InGaZnO4 (amorphous, quench rate = 3 K/ps), 96 O atoms, defect-free quenched configuration #2
functional: r²SCAN
remark: not checked against measurements; a learned potential made the glass
average initial-state chemical shift in O 1s binding energy for the 4 atoms coordinated to 2 Ga and 1 Zn, with respect to the mean over all oxygen atoms: -0.11 eV
average initial-state chemical shift in O 1s binding energy for the 6 atoms coordinated to 1 Ga and 2 Zn, with respect to the mean over all oxygen atoms: -0.16 eV
average initial-state chemical shift in O 1s binding energy for the 3 atoms coordinated to 1 Ga and 3 Zn, with respect to the mean over all oxygen atoms: 0.46 eV
average initial-state chemical shift in O 1s binding energy for the 12 atoms coordinated to 2 In and 1 Ga, with respect to the mean over all oxygen atoms: -0.20 eV
site-averaged initial-state O 1s core-electron binding energy (CEBE) shift in the 2 In + 1 Ga + 1 Zn coordination environment (7 sites, zero at the mean of all O): -0.07 eV
average initial-state chemical shift in O 1s binding energy for the 3 atoms coordinated to 2 In and 1 Zn, with respect to the mean over all oxygen atoms: -0.39 eV